formula; symmetry; system; functional; remark; ¹¹⁵In isotropic hyperfine constant [MHz]; b(¹¹⁵In) (A∥ = a + 2b) [MHz]
IGZO; P2/m; vacancy–Li defect pair (VO–LiZn), Ga and Zn ordered in rows, charge 0, spin 1/2, on the O site with 3 In and 1 Zn at a mean 2.12 Å, about Cs symmetry, nucleus: In with 5 O at 2.13 to 2.19 Å, with the most spin; DD-PBE0 on HSE06 geometries; "this charge is never the stable one; the isotropic part lacks core polarization"; 1322; 36.2
bixbyite In2O3; Ia-3; N on O's site next to interstitial F, charge -1, spin 1/2, about C1 symmetry, nucleus: In with 5 O at 2.11 to 2.24 Å and 1 N at 2.19 Å, 2.19 Å from the atom with the most spin; DD-PBE0 on HSE06 geometries; "a lower, rearranged state exists; the isotropic part lacks core polarization"; -152; -2.38